Computed values

La2VN3 (Immm)
functional: DFT-r2SCAN
mean atoms-in-molecules (AIM) basin volume for La: 19.0 Å^3
mean atoms-in-molecules (AIM) basin volume for V: 11.7 Å^3
mean atoms-in-molecules (AIM) basin volume for N: 14.0 Å^3

Ti6Fe5 (Immm)
functional: DFT-r2SCAN
mean atoms-in-molecules (AIM) basin volume for Ti: 10.4 Å^3
mean atoms-in-molecules (AIM) basin volume for Fe: 17.3 Å^3

VRe2Se4 (P1)
functional: DFT-r2SCAN
mean atoms-in-molecules (AIM) basin volume for V: 9.4 Å^3
mean atoms-in-molecules (AIM) basin volume for Re: 15.0 Å^3
mean atoms-in-molecules (AIM) basin volume for Se: 27.3 Å^3

ScNi2Zn (I4/mmm)
functional: DFT-r2SCAN
mean atoms-in-molecules (AIM) basin volume for Sc: 9.8 Å^3
mean atoms-in-molecules (AIM) basin volume for Ni: 15.1 Å^3
mean atoms-in-molecules (AIM) basin volume for Zn: 13.5 Å^3

C19H14Cl2O3 (P21)
functional: r²SCAN+rVV10
mean atoms-in-molecules (AIM) basin volume for C: 10.1 Å^3
mean atoms-in-molecules (AIM) basin volume for H: 6.2 Å^3
mean atoms-in-molecules (AIM) basin volume for O: 16.9 Å^3
mean atoms-in-molecules (AIM) basin volume for Cl: 29.3 Å^3

NaFeP2O7 (P21/c)
functional: r²SCAN+U
mean atoms-in-molecules (AIM) basin volume for Na: 9.0 Å^3
mean atoms-in-molecules (AIM) basin volume for Fe: 7.5 Å^3
mean atoms-in-molecules (AIM) basin volume for P: 2.8 Å^3
mean atoms-in-molecules (AIM) basin volume for O: 15.3 Å^3

Ce3Si2S8Cl (C2/c)
functional: DFT-r2SCAN
mean atoms-in-molecules (AIM) basin volume for Ce: 20.3 Å^3
mean atoms-in-molecules (AIM) basin volume for Si: 5.2 Å^3
mean atoms-in-molecules (AIM) basin volume for S: 28.1 Å^3
mean atoms-in-molecules (AIM) basin volume for Cl: 33.3 Å^3

Ra4Au (Pm-3m)
functional: DFT-r2SCAN
mean atoms-in-molecules (AIM) basin volume for Ra: 65.1 Å^3
mean atoms-in-molecules (AIM) basin volume for Au: 49.2 Å^3

chalcopyrite AgGaSe2
functional: r²SCAN+rVV10
mean atoms-in-molecules (AIM) basin volume for Ag: 23.1 Å^3
mean atoms-in-molecules (AIM) basin volume for Ga: 14.6 Å^3
mean atoms-in-molecules (AIM) basin volume for Se: 30.1 Å^3

M'-fergusonite EuTaO4
functional: DFT-r2SCAN
mean atoms-in-molecules (AIM) basin volume for Eu: 14.3 Å^3
mean atoms-in-molecules (AIM) basin volume for Ta: 9.5 Å^3
mean atoms-in-molecules (AIM) basin volume for O: 13.1 Å^3

Na3Ho3HfS8 (R-3m)
functional: DFT-r2SCAN
mean atoms-in-molecules (AIM) basin volume for Na: 9.3 Å^3
mean atoms-in-molecules (AIM) basin volume for Ho: 15.1 Å^3
mean atoms-in-molecules (AIM) basin volume for Hf: 12.3 Å^3
mean atoms-in-molecules (AIM) basin volume for S: 32.7 Å^3

La2YMg3Ir2Pt (Amm2)
functional: DFT-r2SCAN
mean atoms-in-molecules (AIM) basin volume for La: 22.4 Å^3
mean atoms-in-molecules (AIM) basin volume for Y: 16.3 Å^3
mean atoms-in-molecules (AIM) basin volume for Mg: 7.3 Å^3
mean atoms-in-molecules (AIM) basin volume for Ir: 36.4 Å^3
mean atoms-in-molecules (AIM) basin volume for Pt: 42.5 Å^3